{"compound": "pirquitasite (Ag2ZnSnS4)", "space_group": "I-4", "system": "at 300 K", "method": "r²SCAN", "cubic forces at classical thermal displacements percent of harmonic": 23, "four phonon percent of heat carrying phonons scattering": 37, "tunnelling percent of conductivity": 13}
{"compound": "ZnInAlTe2Se2", "space_group": "P1", "system": "at 600 K", "method": "r²SCAN+rVV10", "cubic forces at classical thermal displacements percent of harmonic": 26, "four phonon percent of heat carrying phonons scattering": 14, "tunnelling percent of conductivity": 3}
{"compound": "Ba2Cu(PO4)2", "space_group": "C2/m", "system": "at 600 K", "method": "r²SCAN", "cubic forces at classical thermal displacements percent of harmonic": 21, "four phonon percent of heat carrying phonons scattering": 25, "tunnelling percent of conductivity": 19}
{"compound": "Pt2CrSe6", "space_group": "C2/m", "system": "at 600 K", "method": "r²SCAN+rVV10", "cubic forces at classical thermal displacements percent of harmonic": 24, "four phonon percent of heat carrying phonons scattering": 13, "tunnelling percent of conductivity": 2}
{"compound": "NiSO4", "space_group": "Cmcm", "system": "at 600 K", "method": "r²SCAN+U", "cubic forces at classical thermal displacements percent of harmonic": 18, "four phonon percent of heat carrying phonons scattering": 15, "tunnelling percent of conductivity": 7}
{"compound": "Pa6NpN12", "space_group": "R-3", "system": "at 600 K", "method": "r²SCAN", "cubic forces at classical thermal displacements percent of harmonic": 15, "four phonon percent of heat carrying phonons scattering": 6, "tunnelling percent of conductivity": 15}
{"compound": "Ba8V7O22", "space_group": "C2/m", "system": "at 600 K", "method": "r²SCAN+U", "cubic forces at classical thermal displacements percent of harmonic": 24, "four phonon percent of heat carrying phonons scattering": 24, "tunnelling percent of conductivity": 54}
{"compound": "NaNbSeS", "space_group": "P6_3mc", "system": "at 600 K", "method": "r²SCAN", "cubic forces at classical thermal displacements percent of harmonic": 22, "four phonon percent of heat carrying phonons scattering": 11, "tunnelling percent of conductivity": 3}
{"compound": "Sr4AlRuO8", "space_group": "Cmmm", "system": "at 300 K", "method": "r²SCAN", "cubic forces at classical thermal displacements percent of harmonic": 14, "four phonon percent of heat carrying phonons scattering": 7, "tunnelling percent of conductivity": 5}
{"compound": "orthorhombic Co2Si", "system": "at 600 K", "method": "r²SCAN", "cubic forces at classical thermal displacements percent of harmonic": 23, "four phonon percent of heat carrying phonons scattering": 9, "tunnelling percent of conductivity": 11}
{"compound": "Rb2Sn(IO3)6", "space_group": "R-3", "system": "at 300 K", "method": "r²SCAN", "cubic forces at classical thermal displacements percent of harmonic": 16, "four phonon percent of heat carrying phonons scattering": 10, "tunnelling percent of conductivity": 25}
{"compound": "Mg2ZnO3", "space_group": "Cmc2_1", "system": "at 600 K", "method": "r²SCAN", "cubic forces at classical thermal displacements percent of harmonic": 27, "four phonon percent of heat carrying phonons scattering": 10, "tunnelling percent of conductivity": 3}
{"compound": "MnCrSnO6", "space_group": "P4_2nm", "system": "at 300 K", "method": "r²SCAN+U", "cubic forces at classical thermal displacements percent of harmonic": 13, "four phonon percent of heat carrying phonons scattering": 2, "tunnelling percent of conductivity": 3}
{"compound": "CaIn2Te4", "space_group": "I422", "system": "at 300 K", "method": "r²SCAN+rVV10", "cubic forces at classical thermal displacements percent of harmonic": 21, "four phonon percent of heat carrying phonons scattering": 18, "tunnelling percent of conductivity": 17}
{"compound": "α-Bi2Mo3O12", "system": "at 300 K", "method": "r²SCAN", "cubic forces at classical thermal displacements percent of harmonic": 14, "four phonon percent of heat carrying phonons scattering": 17, "tunnelling percent of conductivity": 59}
{"compound": "Li4GeO4", "space_group": "Cmcm", "system": "at 600 K", "method": "r²SCAN", "cubic forces at classical thermal displacements percent of harmonic": 28, "four phonon percent of heat carrying phonons scattering": 11, "tunnelling percent of conductivity": 19}
{"compound": "Ba4Mn3TiO12", "space_group": "R-3m", "system": "at 600 K", "method": "r²SCAN+U", "cubic forces at classical thermal displacements percent of harmonic": 20, "four phonon percent of heat carrying phonons scattering": 10, "tunnelling percent of conductivity": 25}
{"compound": "Ca5VN5", "space_group": "Pbcm", "system": "at 300 K", "method": "r²SCAN", "cubic forces at classical thermal displacements percent of harmonic": 14, "four phonon percent of heat carrying phonons scattering": 5, "tunnelling percent of conductivity": 15}
{"compound": "La2Hf2O5S2", "space_group": "I4/mmm", "system": "at 600 K", "method": "r²SCAN", "cubic forces at classical thermal displacements percent of harmonic": 21, "four phonon percent of heat carrying phonons scattering": 10, "tunnelling percent of conductivity": 7}
{"compound": "PtAsS4", "space_group": "C2/m", "system": "at 300 K", "method": "r²SCAN+rVV10", "cubic forces at classical thermal displacements percent of harmonic": 14, "four phonon percent of heat carrying phonons scattering": 4, "tunnelling percent of conductivity": 2}
{"compound": "CuMnHfSe4", "space_group": "Imma", "system": "at 300 K", "method": "r²SCAN", "cubic forces at classical thermal displacements percent of harmonic": 23, "four phonon percent of heat carrying phonons scattering": 10, "tunnelling percent of conductivity": 6}
{"compound": "Ba4NiSbO8", "space_group": "Cmmm", "system": "at 300 K", "method": "r²SCAN+U", "cubic forces at classical thermal displacements percent of harmonic": 17, "four phonon percent of heat carrying phonons scattering": 5, "tunnelling percent of conductivity": 5}
{"compound": "Mg2Si2AsP3", "space_group": "C2", "system": "at 600 K", "method": "r²SCAN", "cubic forces at classical thermal displacements percent of harmonic": 24, "four phonon percent of heat carrying phonons scattering": 12, "tunnelling percent of conductivity": 2}
{"compound": "melilite-type Ba2MgGe2O7", "system": "at 600 K", "method": "r²SCAN", "cubic forces at classical thermal displacements percent of harmonic": 23, "four phonon percent of heat carrying phonons scattering": 17, "tunnelling percent of conductivity": 33}
{"compound": "Cd4ZnTe5", "space_group": "R3m", "system": "at 300 K", "method": "r²SCAN+rVV10", "cubic forces at classical thermal displacements percent of harmonic": 24, "four phonon percent of heat carrying phonons scattering": 28, "tunnelling percent of conductivity": 3}
{"compound": "HoAgTe2", "space_group": "P-42_1m", "system": "at 300 K", "method": "r²SCAN+rVV10", "cubic forces at classical thermal displacements percent of harmonic": 23, "four phonon percent of heat carrying phonons scattering": 13, "tunnelling percent of conductivity": 12}
{"compound": "AgMnPdO4", "space_group": "Imma", "system": "at 600 K", "method": "r²SCAN+U", "cubic forces at classical thermal displacements percent of harmonic": 23, "four phonon percent of heat carrying phonons scattering": 12, "tunnelling percent of conductivity": 18}
{"compound": "CaMg2Sb2", "space_group": "P-3m1", "system": "at 300 K", "method": "r²SCAN+rVV10", "cubic forces at classical thermal displacements percent of harmonic": 20, "four phonon percent of heat carrying phonons scattering": 7, "tunnelling percent of conductivity": 1}
{"compound": "TaPt3", "space_group": "Pmmn", "system": "at 600 K", "method": "r²SCAN", "cubic forces at classical thermal displacements percent of harmonic": 23, "four phonon percent of heat carrying phonons scattering": 18, "tunnelling percent of conductivity": 8}
{"compound": "La2CoCrO6", "space_group": "R-3", "system": "at 600 K", "method": "r²SCAN+U", "cubic forces at classical thermal displacements percent of harmonic": 20, "four phonon percent of heat carrying phonons scattering": 23, "tunnelling percent of conductivity": 27}
{"compound": "YAlWO6", "space_group": "P-31c", "system": "at 600 K", "method": "r²SCAN", "cubic forces at classical thermal displacements percent of harmonic": 20, "four phonon percent of heat carrying phonons scattering": 7, "tunnelling percent of conductivity": 18}
{"compound": "ZrGeSeS3", "space_group": "Cmc21", "system": "at 600 K", "method": "r²SCAN+rVV10", "cubic forces at classical thermal displacements percent of harmonic": 23, "four phonon percent of heat carrying phonons scattering": 13, "tunnelling percent of conductivity": 3}